First-principles data

crystal; symmetry; functional; formation enthalpy [eV per atom]
WTe2O7; Pmn21; r2SCAN+D4; -1.5
In3AsTe2I2; P3m1; r2SCAN+rVV10; -0.5